Calculated properties

| Crystal | Space group | Method | Result |
|---|---|---|---|
| Ca2NiMnO6 | P312 | GW (G₀W₀@r2SCAN) | calculated Eg 2.84 eV |
| BaSr2LaIn4 | R-3m | r²SCAN | Ba-5d N(EF) per eV per Ba atom 0.40; Sr-4d N(EF) per eV per Sr atom 0.57; La-5d N(EF) per eV per La atom 0.84; La-4f N(EF) per eV per La atom 0.17; In-5s N(EF) per eV per In atom 0.039; In-5p N(EF) per eV per In atom 0.63 |
| TlYTe2 | R-3m | r2SCAN+rVV10 | 5p-projected electron count per Te site in the occupied bands 4.6; mean energy of the filled tellurium 5p states measured from the valence band edge -2.76 eV |
| KCu2HfBr8 | P-1 | r2SCAN+U+rVV10 | average Bader volume per K atom 22.7 Å³; average Bader volume per Cu atom 14.9 Å³; average Bader volume per Hf atom 12.5 Å³; average Bader volume per Br atom 36.2 Å³ |
| Gd2Te4SO14 | P-1 | r²SCAN | electron effective mass m* 2.40 m0 |
| YMn4B4 | P2/c | r²SCAN | worst-axis ρ0λ 56.3 ×10⁻¹⁶ Ω m² |
| Sr3N2 | R-3 | HSE06 | calculated minimum direct band gap 0.49 eV; calculated band-gap energy (incl. SOC) 0.39 eV; calculated Eg^dir (with SOC) 0.47 eV |
| rock-salt barium monotelluride | - | r2SCAN+rVV10 | splitting of the top two valence bands 0.00 eV |
| SrTeS3 | Pna21 | r2SCAN+rVV10 shifted to the HSE06 gap | n∞ 2.64; clamped-ion dielectric permittivity ε(∞) 6.98; refractive index at a wavelength of 589 nm 3.08; long-wavelength Δn 0.011; birefringence Δn at 589 nm 0.109; E_onset (direct absorption, α = 1/μm) 2.10 eV |
| Ti6AuZn5 | Cmmm | r²SCAN | E_f -0.30 eV/atom |
| BaAg3 | Pmmn | r²SCAN | σ_abs/V for a small spherical nanoparticle in water at λ = 400–700 nm 42 μm²/μm³; σ_abs/V for a small spherical nanoparticle in water at λ = 700–1350 nm 5.1 μm²/μm³ |
| MnHfF6 | Fm-3m | r2SCAN+U shifted to the HSE06 gap | E_onset (direct absorption, α = 10/μm) 7.73 eV; α_direct at λ = 589 nm 0.00 per μm; ideal solar conversion efficiency of a 0.5 micron thick PV cell without phonon-assisted absorption 0.0 % |
| MnIrGa | Pnma | r²SCAN | principal component of the electric field gradient at the manganese site 1.79 ×10²¹ V/m²; EFG asymmetry parameter η at the Mn site 0.45; size of the Mn NMR quadrupolar coupling CQ 14.3 MHz; highest-frequency Mn NQR line 4.13 MHz; principal component of the electric field gradient at the gallium site 4.82 ×10²¹ V/m²; EFG asymmetry parameter η at the Ga site 0.00 |
| LiTaTeO6 | R3 | r²SCAN | 2p-projected electron count per O site in the occupied bands 5.0; mean energy of the filled oxygen 2p states measured from the valence band edge -2.20 eV |
| BaAg2Zn3 | C2/m | r²SCAN | real part ε1 of the complex permittivity for 633 nm light -12; imaginary dielectric function ε2(633 nm) 13 |
| Pd12Cu6Bi | R-3 | r²SCAN | mean Bader effective charge QB of Pd -0.19 e; mean Bader effective charge QB of Cu 0.26 e; mean Bader effective charge QB of Bi 0.74 e |